Formula & System & Theory & Remark & Result \\
\hline
single Sn atom on freestanding 1T-SnS$_2$ monolayer with two S vacancies at nearest sites on opposite faces & at its final position after adsorption & r2SCAN+rVV10 & this method missed its lab check & distance from the sheet's mid-plane 2.47 Å \\
adsorbed CH$_3$C on the (321) surface of molybdenum & supercell area of 1.11 nm² & RPBE//rev-vdW-DF2 & - & mean formation energy per adsorbate (0.9 per nm², against CH4(g) and H2(g)) 1.71 eV; mean formation energy per adsorbate (2.7 per nm², against CH4(g) and H2(g)) 1.64 eV; mean formation energy per adsorbate (4.5 per nm², against CH4(g) and H2(g)) 1.62 eV; mean formation energy per adsorbate (5.4 per nm², against CH4(g) and H2(g)) 1.61 eV; mean formation energy per adsorbate (7.2 per nm², against CH4(g) and H2(g)) 1.81 eV; mean formation energy per adsorbate (9.0 per nm², against CH4(g) and H2(g)) 2.12 eV \\
GaN(0001) after 5.7 HCl per nm² adsorb on a surface having three Ga–OH and one Ga–H$_2$O per four top-layer Ga atoms & 1.05 nm² supercell & r2SCAN+rVV10 & a rebuilt layer, which a real surface needn't reach; the polar slab has an unscreened field; the starting surface has a lower form & number of broken back bonds in the cell 7 \\
monoclinic zirconia & Al dopant on a Zr site neighboring a missing O atom (Al$_{\mathrm{Zr}}$–v$_{\mathrm{O}}$), lowest-energy configuration for each charge state & HSE06 & not checked against measurements & transition level above valence band (+1/0) 4.26 eV; pressure coefficient of the transition level's height above the valence band (+1/0) 2 meV/GPa; pressure coefficient of the transition level's depth below the conduction band (+1/0) -6 meV/GPa \\